DFT-r2SCAN predicts that an In atom (with a share of the trapped electrons; neighbours O at 2.13, 2.17, 2.21 and 2.27 Å; nearest metal In at 2.76 Å; 2.05 Å from the defect) at an O vacancy (charge 0; the missing O was bonded to 4 In; nearest metals In at 2.0 Å, In at 2.1 Å, In at 2.5 Å, In at 2.5 Å and Ga at 3.5 Å) in InGaZnO4 (amorphous, low density, 5.53 g/cm³) (remark: not checked against measurements; a learned potential made the glass; with the core hole its sign may differ) has an In 1s binding energy shift without final-state effects, relative to the In average in the defect-free film of 0.60 eV and an initial-state chemical shift of the In 1s XPS binding energy from the same atom's defect-free value of 0.18 eV.